DFT results

| Crystal | Space group | Case | Method | Result |
|---|---|---|---|---|
| tetragonal SiS2 | I-42d | -1.5% uniaxial strain along [100] | GGA-PBEsol | lowest optical-branch frequency at the BZ center (negative for an imaginary mode) 114.8 1/cm |
| La3Ir2 | R-3 | - | r²SCAN | volume per atom 26.8 A^3/atom |
| WCo7 | Pmm2 | +1% biaxial strain in the (100) plane | GGA-PBE | D(E) averaged from about 0.2 eV below to about 0.2 eV above EF 1.095 states/eV per atom; near-EF spin polarization -35.68 %; largest single-site spin moment (m_max) 1.651 μ_B; strain energy per atom 2.742 meV/atom; half-trace of the in-plane stress tensor (compression negative) 3.673 GPa |
| tetragonal CuAgAl2Se4 | I-4, tetragonal | - | PBE0 | calculated direct band gap 2.863 eV |
| trigonal Ga2AlP2As | P3m1, trigonal | - | PET-MAD-S 1.6 (machine-learned potential) | elastic constant C44 40.00 GPa; Voigt-Reuss-Hill Poisson ratio ν_VRH 0.245; estimated Vickers hardness (empirical correlation) 6.840 GPa; longitudinal wave velocity of the polycrystalline aggregate 5.816 km/s; polycrystalline transverse sound velocity 3.380 km/s; elastic-constant Debye temperature TD 403.6 K |
| hexagonal SnWS2Se2 | P-6m2, hexagonal | - | r2SCAN+rVV10 | DOS at the Fermi level 0.288 states/eV per atom |
| monoclinic Si2CGe | Cm, monoclinic | -1.2% biaxial strain parallel to (010) | GGA-PBE | calculated band gap 0.00 eV |
| trigonal TaW2Mo2C5 | P3m1, trigonal | P3m1 site ordering, fraction of unlike pairs = 7% | PET-OMat-S (machine-learned potential) | volume per atom 10.7 A^3/atom |